| crystal | symmetry | case | theory | hydrolysis reaction energy ΔE for H$_{2}$Te generation [eV per H₂O] |
|---|---|---|---|---|
| LiGdTe$_{2}$ | R$\bar{3}$m | anion: Te | r²SCAN | -0.55 |